DFT results

the reaction acac* + N2H4* → Hacac* + NH2NH* on Ru(0001) (Hacac: acetylacetone (enol), acac: acetylacetonate) was studied in harmonic transition-state theory on rev-vdW-DF2 (remark: this method missed its lab check on barriers; close to its periodic image, so may depend on the cell's size; a lower minimum lies just before the saddle), where its log10 of the forward rate constant in s⁻¹ (200 °C, per site at unit coverages) equals 11.8, its log10 of the forward rate constant in s⁻¹ (300 °C, per site at unit coverages) equals 11.8 and its log10 of the forward rate constant in s⁻¹ (400 °C, per site at unit coverages) equals 11.9.
Within harmonic transition-state theory on rev-vdW-DF2, the bond scission of adsorbed CH3CH(CH2)OH that gives CH3C(CH2)OH* and H* on molybdenum (110) (remark: this method missed its lab check on barriers) is found to have a log10 of the forward rate constant in s⁻¹ (200 °C) of 11.7, a log10 of the forward rate constant in s⁻¹ (300 °C) of 11.9, a log10 of the forward rate constant in s⁻¹ (400 °C) of 12.1 and a log10 of the backward rate constant in s⁻¹ (300 °C, per site at unit coverages) of 5.9.
NH2* decomposition into NH* and H* on iridium (111) precovered with 7.8 NH nm⁻² (supercell area of 1.03 nm²) was studied in harmonic transition-state theory on RPBE//rev-vdW-DF2 (remark: the barrier may be far too high, as the path may not begin at the reactant's lowest pose; the layer rearranges into a higher form than its reference, and a lower one may exist; the barrier may be too low, as DFT didn't follow the whole path), where its log10 of the forward rate constant in s⁻¹ (200 °C) equals -5.2, its log10 of the forward rate constant in s⁻¹ (300 °C) equals -2.1, its log10 of the forward rate constant in s⁻¹ (400 °C) equals 0.1 and its log10 of the backward rate constant in s⁻¹ (300 °C, per site at unit coverages) equals 4.4.
the decomposition of adsorbed star-like C4 to adsorbed CCC and an adsorbed C atom over Rh(211) (star-C4: three bare carbon atoms around a fourth) was studied in harmonic transition-state theory on r²SCAN+rVV10//rev-vdW-DF2 (remark: the same calculation in rev-vdW-DF2 missed its lab check on barriers; the slab's lower magnetic state isn't used), where its log10 of the forward rate constant in s⁻¹ (200 °C) equals 9.3, its log10 of the forward rate constant in s⁻¹ (300 °C) equals 10.0, its log10 of the forward rate constant in s⁻¹ (400 °C) equals 10.5 and its log10 of the backward rate constant in s⁻¹ (300 °C, per site at unit coverages) equals -2.5.
Within harmonic transition-state theory on r²SCAN+rVV10//rev-vdW-DF2, C2H5* dissociation into CH3* and CH2* on Cu(111) (remark: the same calculation in rev-vdW-DF2 missed its lab check on barriers) is found to have a log10 of the forward rate constant in s⁻¹ (200 °C) of -2.6, a log10 of the forward rate constant in s⁻¹ (300 °C) of 0.1, a log10 of the forward rate constant in s⁻¹ (400 °C) of 2.0 and a log10 of the backward rate constant in s⁻¹ (300 °C, per site at unit coverages) of 5.9.